First-principles data

Ag3Pd2 [R-3m, no. 166] was studied in DFT (r2SCAN), where its average DOS within approximately ±0.2 eV of the Fermi level equals 0.409 states/eV per atom.
Within hybrid DFT (HSE06), Cu2NiRh [Fm-3m, no. 225] is found to have an average DOS within approximately ±0.2 eV of the Fermi level of 0.525 states/eV per atom, a spin polarisation of the electronic states near the Fermi level of -53.57 % and a largest local spin magnetic moment μ_spin of 1.306 μ_B.
AlMoNi2 [P4/mmm, no. 123] (under +4.5% shear between [110] and [001]) was studied in DFT (PBEsol), where its average DOS within approximately ±0.2 eV of the Fermi level equals 0.769 states/eV per atom, its mean carrier speed at the Fermi energy equals 3.839 10⁵ m/s, its strain energy equals 12.15 meV/atom and its shear stress τ equals 7.120 GPa.
Within BLYP, AlCuPt2 [P4mm, no. 99] is found to have an average DOS within approximately ±0.2 eV of the Fermi level of 0.338 states/eV per atom and a mean carrier speed at the Fermi energy of 5.306 10⁵ m/s.
AuPdZn [Cm, no. 8] (biaxial ε_∥ = -1.5%, (001) plane) was studied in DFT (r2SCAN), where its average DOS within approximately ±0.2 eV of the Fermi level equals 0.224 states/eV per atom, its strain energy equals 4.527 meV/atom and its mean in-plane stress (negative in compression) equals -3.157 GPa.
Within r2SCAN+rVV10, Ni2W [Immm, no. 71] (+2% (001) biaxial strain, out-of-plane dimension fixed) is found to have an average DOS within approximately ±0.2 eV of the Fermi level of 0.581 states/eV per atom, a mean carrier speed at the Fermi energy of 4.346 10⁵ m/s, a strain energy of 18.81 meV/atom and a mean in-plane stress (negative in compression) of 11.94 GPa.
Within SCAN, IrRhSn4 [P4/mmm, no. 123] is found to have an average DOS within approximately ±0.2 eV of the Fermi level of 0.372 states/eV per atom.
Within hybrid DFT (HSE06), Hf2ZnZr3 [P4/mmm, no. 123] is found to have an average DOS within approximately ±0.2 eV of the Fermi level of 0.963 states/eV per atom.